DD-PBE0 on HSE06 geometries run on bixbyite In2O3 (space group Ia-3), Mg on In's site next to Sn on In's site, charge +1, spin 1/2, on the In site with 6 O at a mean 2.18 Å and the In site with 6 O at a mean 2.19 Å, about C1 symmetry, nucleus: In with 6 O at 2.16 to 2.29 Å, 2.29 Å from the atom with the most spin finished: NQCC of ¹¹⁵In = 170 MHz, net spin within the atom's Voronoi cell = -0.005 electrons